We ran r2SCAN+rVV10 on the reaction [C4H10O3Si]H* + MoO2Cl2 → [C4H10O3Si]MoOCl2(OH)* at a full inhibitor layer of butyltrihydroxysilane (bound by Si(nBu)(OH)3 → SiC4H11O3* + ½ H2; 5.6 per nm²) on bare TiN(100) (1.78 nm² cell) (remark: not checked against measurements; a higher saddle may lie on the way) and found that its TS energy relative to separated reactants is 1.75 eV and its reaction barrier from the adsorbed state is 2.15 eV. When the reaction RuO4 → RuO3* + O* at a full inhibitor layer of butylamine (bound by BuNH2 → C4H10N* + ½ H2; 6.1 per nm²) on clean copper (111) surface (lateral cell area: 1.48 nm²) is calculated with rev-vdW-DF2//r2SCAN+rVV10 (remark: not checked against measurements; from a constrained structure, not a true saddle; the top may be a constrained point on the way into the layer), the TS energy relative to separated reactants is 1.04 eV and the ETS(inhibited) − ETS(uninhibited), each at its best site is 2.83 eV. When the reaction [C5H7O2]* + Mo(NtBu)2(NMe2)2 → NMe2* + [C5H7O2]Mo(NtBu)2(NMe2)* (Mo(NtBu)2(NMe2)2 = bis(tert-butylimido)bis(dimethylamido)molybdenum) at a full inhibitor layer of acetylacetone (enol) (bound by Hacac → C5H7O2* + ½ H2; 2.7 per nm²), less one molecule per cell, on clean tungsten (110) surface (lateral cell area: 1.48 nm²) is calculated with r2SCAN+rVV10 (remark: not checked against measurements; from a constrained structure, not a true saddle), the TS energy relative to separated reactants is 1.42 eV and the reaction barrier from the adsorbed state is 2.29 eV. When the reaction O-H* + MoCl5 → O-MoCl4* + HCl at a full inhibitor layer of butyltrihydroxysilane (bound by Si(nBu)(OH)3 + OH* → SiC4H11O3* + H2O; 3.6 per nm²), less one molecule per cell, on amorphous Al2O3 surface bearing 7.2 OH groups per nm² (lateral cell area: 1.11 nm²) is calculated with HSE06-D3(BJ)//r2SCAN+rVV10 (remark: not checked against measurements; an unconfirmed saddle; one patch of a glass that a learned potential made; the reference layer relaxed to a lower form; the slab has a lower form), the TS energy relative to separated reactants is -1.21 eV, the reaction barrier from the adsorbed state is 0.18 eV and the ETS(inhibited) − ETS(uninhibited), each at its best site is 0.24 eV.